Calculated properties

r²SCAN+rVV10 predicts that the removal of one surface atom as HfF4(g) on initially clean monoclinic HfO2(-111) with 3.1 × 10¹⁴ O atoms per cm² replaced, each by 2 F atoms (1.31 nm^2 surface supercell) (remark: not checked against measurements; an upper bound) has an energy cost of removal at the easiest site found, with any ligands abstracted from the surface of 7.02 eV.

HSE06//r²SCAN+rVV10 predicts that the removal of one surface atom as AlF3(g) on rearranged F-containing amorphous Al2O3 after replacement of 0.9 O/nm² with 2 F each (1.11 nm^2 surface supercell) (remark: not checked against measurements; an upper bound; one patch of a glass that a learned potential made) has an energy cost of removal at the easiest site found, with any ligands abstracted from the surface of 3.52 eV.

RPBE//r²SCAN+rVV10 gives the removal of one surface atom as H2O(g) on initially bare a-InGaZnO4 with 12.0 HBr adsorbed per nm² (1.16 nm^2 surface supercell) (remark: not checked against measurements; a rebuilt layer, which a real surface needn't reach; an upper bound; one patch of a glass that a learned potential made) an energy cost of removal at the easiest site found, with any ligands abstracted from the surface of 0.15 eV.

RPBE//r²SCAN+rVV10 gives the removal of one surface atom as H2O(g) on rearranged, otherwise clean β-Ga2O3(010) slab with HF adsorbed at an areal density of 7.3 nm⁻² (1.37 nm^2 surface supercell) (remark: not checked against measurements; a rebuilt layer, which a real surface needn't reach; an upper bound) an energy cost of removal at the easiest site found, with any ligands abstracted from the surface of 0.69 eV.

RPBE//r²SCAN+rVV10 gives the removal of one surface atom as SiF(g) on Si0.5Ge0.5(100), with OH on each dimer's Si and H on its Ge, on alternate sides of the row, after replacing 3.3 OH per nm² by F (1.23 nm^2 surface supercell) (remark: not checked against measurements; an upper bound; one random arrangement of the alloy) an energy cost of removal at the easiest site found, with any ligands abstracted from the surface of 4.54 eV.

rev-vdW-DF2//r²SCAN+rVV10 gives the removal of one surface atom as H2O(g) on initially bare bixbyite In2O3(111), after adsorbing 3.4 HF per nm² (1.78 nm² cell) (remark: not checked against measurements; a rebuilt layer, which a real surface needn't reach; an upper bound) an energy cost of removal at the easiest site found, with any ligands abstracted from the surface of 1.14 eV.

HSE06//r²SCAN+rVV10 gives the removal of one surface atom as SiF4(g) on α-quartz SiO2(0001), geminal silanol coverage 9.7 nm⁻², after F replacement of 6.3 nm⁻² OH (1.44 nm^2 surface supercell) (remark: not checked against measurements; an upper bound) an energy cost of removal at the easiest site found, with any ligands abstracted from the surface of 2.62 eV.

r²SCAN+rVV10 gives the removal of one surface atom as SiBr(g) on Si(111):H, one H on each top Si atom, after substituting Br for 7.8 H per nm² (1.15 nm^2 surface supercell) (remark: not checked against measurements; an upper bound) an energy cost of removal at the easiest site found, with any ligands abstracted from the surface of 6.23 eV.

RPBE//r²SCAN+rVV10 predicts that the removal of one surface atom as CuI2(g) on initially bare Cu(110), after adsorbing 2.8 I per nm² (0.72 nm² cell) (remark: not checked against measurements; an upper bound) has an energy cost of removal at the easiest site found, with any ligands abstracted from the surface of 3.26 eV.

rev-vdW-DF2//r²SCAN+rVV10 predicts that the removal of one surface atom as RuO2F2(g) on Ru(0001) surface with a (2×2) quarter-monolayer oxygen overlayer at hcp sites and 15.9 subsequently adsorbed fluorine atoms per nm² (1.01 nm^2 surface supercell) (remark: not checked against measurements; a rebuilt layer, which a real surface needn't reach; an upper bound) has an energy cost of removal at the easiest site found, with any ligands abstracted from the surface of 2.85 eV.

HSE06//r²SCAN+rVV10 predicts that the removal of one surface atom as H2O(g) on hydroxylated monoclinic ZrO2(-111), with 4.5 bridging OH per nm², after adsorbing 4.5 HF per nm² (1.33 nm² cell) (remark: not checked against measurements; a rebuilt layer, which a real surface needn't reach; an upper bound) has an energy cost of removal at the easiest site found, with any ligands abstracted from the surface of 1.09 eV.

rev-vdW-DF2//r²SCAN+rVV10 predicts that the removal of one surface atom as PtCl4(g) on Cl-adsorbed Pt(110) (θ = 6.9 Cl/nm², initially adsorbate-free surface) (0.87 nm^2 surface supercell) (remark: not checked against measurements; an upper bound; r2SCAN+rVV10's magnetism here may be an artefact) has an energy cost of removal at the easiest site found, with any ligands abstracted from the surface of 5.78 eV.